First-principles data

ωB97M-V//ωB97X-D3(BJ) run on ligand exchange Ir(acac)(CO)₂ + TiCl₄ → IrCl(CO)₂ + Ti(acac)Cl₃ in the gas phase, acac: acetylacetonate (remark: not checked against measurements) finished: enthalpy of the singlet transition state for step 1 of 2 relative to the separated reactants at 298 K = 15.0 kJ/mol
PBE0-D3(BJ)//ωB97X-D3(BJ) (ωB97X-V for some structures) run on gas-phase ligand exchange between MoBr₄ and Al(CH₃)₃ to form Mo(CH₃)Br₃ and Al(CH₃)₂Br (remark: not checked against measurements; one step's saddle wasn't found in DFT) finished: relative enthalpy of the triplet transition state for step 2 of 2 at 298 K (separated reactants = 0) = -77.0 kJ/mol
ωB97M-V//ωB97X-D3(BJ) run on insertion channel of the gas-phase SiF₂ + MoOCl₃ reaction leading to MoO(SiClF₂)Cl₂ (remark: this method missed its lab check on activation energies) finished: doublet-path TS enthalpy at 298 K, elementary step 2 of 2, from separated reactants = -105.5 kJ/mol
r²SCAN-D4//ωB97X-D3(BJ) run on gas-phase ligand exchange TaH3Cp2 + AlCl3 → TaH3CpCl + AlCpCl2 (remark: not checked against measurements) finished: enthalpy of the singlet transition state for step 1 of 2 relative to the separated reactants at 298 K = 75.5 kJ/mol
r²SCAN-D4//ωB97X-D3(BJ) run on gas-phase insertion MoHCp(CO)3 + SiH2 → Mo(SiH3)Cp(CO)3 (remark: the same calculation in ωB97M-V missed its lab check on activation energies; a lower saddle may exist; one step's saddle wasn't found in DFT) finished: enthalpy of the singlet transition state for step 2 of 2 relative to the separated reactants at 298 K = -102.7 kJ/mol
ωB97M-V//ωB97X-D3(BJ) run on gas-phase oxidative addition of N₂H₄ to RhCl₃ to form Rh(NH₂)₂Cl₃ (remark: this method missed its lab check on activation energies; a ground state's spin is unsure; spin-contaminated) finished: enthalpy of the singlet transition state for step 2 of 2 relative to the separated reactants at 298 K = 5.6 kJ/mol
ωB97M-V//ωB97X-D3(BJ) run on gas-phase ligand exchange Rh(EtCp)(CO)2 + AlCl3 → RhCl(CO)2 + Al(EtCp)Cl2 (remark: not checked against measurements) finished: enthalpy of the singlet transition state for step 1 of 2 relative to the separated reactants at 298 K = 14.0 kJ/mol
r²SCAN-D4//ωB97X-D3(BJ) run on gas-phase ligand exchange between Hf(CH₃O)₄ and SiH₂Cl₂ to form Hf(CH₃O)₃Cl and SiH₂ClOCH₃ (remark: not checked against measurements) finished: enthalpy of the singlet transition state for step 2 of 2 relative to the separated reactants at 298 K = -29.6 kJ/mol
PW6B95-D3(BJ)//ωB97X-D3(BJ) run on gas-phase ligand exchange between TiBr₄ and In(CH₃)₃ to form Ti(CH₃)Br₃ and In(CH₃)₂Br (remark: not checked against measurements; part of the path wasn't followed, so the barrier may be higher) finished: activation enthalpy ΔH‡ at 298 K relative to separated reactants (singlet pathway) = -3.3 kJ/mol